ScZrCu4Ga2 (space group P-6m2) / HSE / DOS near EF (about ±0.2 eV): 0.283 states/eV per atom